Computed values

With LDA, we obtain for body-centered cubic Rb ((001) in-plane biaxial strain of -1.6%) (remark: doubtful: the k-mesh, or the interpolation on it, may be too coarse) a strain energy of -1.294 meV/atom and a mean biaxial stress (tension positive) of 0.068 GPa.
With GGA-PBE, we obtain for tetragonal AlInP₂ in P-4m2, no. 115 (+0.8% axial strain in the [110] direction) a strain energy of 0.293 meV/atom and a uniaxial stress (tension positive) of 0.571 GPa.